First-principles data

| compound | space group | functional | calculated band gap [eV] |
|---|---|---|---|
| CoB₂PbO₆ | R-3 | LDA+U | 0.44 |